DFT results

Task: estimate the one-shot HSE06 on r²SCAN+rVV10 orbitals and geometries result for a free-standing (111) film of 5 cation layers cut from cubic P-43m ZrO2 (bare, held to its symmetry) (remark: not checked against measurements; keeps its phase only while its symmetry is held; the k-mesh can miss a band edge).
Answer: electron affinity (EA) from the bulk conduction band minimum, higher-vacuum-level face 2.53 eV and bulk-referenced electron affinity (lower-vacuum-level side) 2.45 eV

Task: estimate the one-shot HSE06 on r²SCAN+rVV10 orbitals and geometries result for a freestanding anatase-phase (I41/amd) TiO2 nanosheet with (001) faces and 10 cation layers (without adsorbed species) (remark: not checked against measurements; one-shot gaps come out too wide in this compound; the k-mesh can miss a band edge).
Answer: EA (average of both surfaces) 3.84 eV and computed band-gap energy (counting any surface states) 3.65 eV

Task: estimate the HSE06 on r²SCAN+rVV10 geometries result for a vacuum-separated Hf0.5Zr0.5O2 (100) slab containing 6 cation planes and constructed from the antipolar orthorhombic structure (space group Pbca) (10.0 × 5.2 × 5.1 Å cell setting, Hf/Zr ordered in alternate layers, 2 O removed per 27 Å² of each surface and 2 F added per atom removed) (remark: not checked against measurements; the k-mesh can miss a band edge).
Answer: χ (bulk CBM, two-surface average) 3.13 eV

Q: What does r²SCAN+rVV10 give for a freestanding HfO2 membrane with (-101) faces and 8 cation layers, derived from the monoclinic P21/c polymorph (surface loading of 5 H2O for every 35 Å² of each face) (remark: not checked against measurements; some molecules are loosely bound and turn easily; sensitive to the arrangement of H; the k-mesh can miss a band edge)?
A: The electron affinity (EA) from the bulk conduction band minimum, higher-vacuum-level face is 1.51 eV and the bulk-referenced electron affinity (lower-vacuum-level side) is 1.41 eV.

Task: estimate the r²SCAN+rVV10 result for a wurtzite AlN (0001) slab model (space group P63mc, 6 cation layers, no substrate) (2×2 in-plane cell, positive termination decorated with F⁻ and negative termination with H⁺, 2 of each per 33 Å²) (remark: not checked against measurements; sensitive to the arrangement of H; the k-mesh can miss a band edge).
Answer: depth of the bulk conduction band minimum below the vacuum level of the positive polar face 2.94 eV and E_vac − E_CBM(bulk) at the negative polar face 2.44 eV

Q: What does one-shot HSE06 on r²SCAN+rVV10 orbitals and geometries give for a free-standing (111) film of 3 cation layers cut from cubic (fluorite, Fm-3m) CeO2 (bare) (remark: not checked against measurements; one-shot gaps come out too wide in this compound; the k-mesh can miss a band edge)?
A: The χ (bulk CBM, two-surface average) is 2.75 eV.

Task: estimate the one-shot HSE06 on r²SCAN+rVV10 orbitals and geometries result for the 6-cation-layer α-Al2O3(11-20) slab (corundum, R-3c) in vacuum (H2O adsorbed on both surfaces at 4 per 36 Å² each, indexed to lattice parameters 4.8, 4.8 and 13.0 Å) (remark: not checked against measurements; some molecules are loosely bound and turn easily; sensitive to the arrangement of H; the k-mesh can miss a band edge).
Answer: electron affinity (EA) from the bulk conduction band minimum, higher-vacuum-level face -0.49 eV and bulk-referenced electron affinity (lower-vacuum-level side) -1.01 eV

Task: estimate the HSE06 on r²SCAN+rVV10 geometries result for a wurtzite ZnO (11-20) slab model (space group P63mc, 5 cation layers, no substrate) (without adsorbed species) (remark: not checked against measurements; the k-mesh can miss a band edge).
Answer: χ (bulk CBM, two-surface average) 4.58 eV